Simulation summary

r2SCAN predicts that the asymmetric 48.9° grain boundary (1 -4 0)/(-10 -2 7) (Σ51) in bcc Nb (remark: not checked against measurements; may depend on the cell's size) has a grain boundary energy of 1.22 J/m².
r2SCAN gives the Σ65 (970)[001] symmetric tilt grain boundary in bcc W (remark: this method missed its lab check) a grain boundary energy of 2.039 J/m² and an excess volume per area of 0.17 Å.
PBEsol gives the (41-53) twin boundary in WC-type MoP (remark: not checked against measurements) a grain boundary energy of 1.958 J/m².
RPBE gives the Σ25 (430)[001] symmetric tilt grain boundary in rock-salt ZrN (remark: not checked against measurements; may depend on the cell's size) a grain boundary energy of 1.607 J/m².
HSE06 predicts that the Σ53 (720)[001] symmetric tilt grain boundary in diamond-cubic Si (remark: not checked against measurements) has a grain boundary energy of 0.613 J/m².
r2SCAN gives a Σ17 (334)/[1-10] symmetrical tilt boundary in FCC Cu (remark: this method missed its lab check; a lower structure may exist; may depend on the cell's size) a grain boundary energy of 0.610 J/m² and an excess volume per area of 0.06 Å.
r2SCAN predicts that the asymmetric 35.4° grain boundary (1 -4 1)/(-11 -4 5) (Σ27) in L12 Al3Lu (remark: not checked against measurements) has a grain boundary energy of 1.06 J/m².
PBEsol gives the asymmetric 44.4° grain boundary (1 -11 5)/(-1 -1 1) (Σ21) in fcc Al (remark: not checked against measurements; sensitive to the k-points) a grain boundary energy of 0.57 J/m².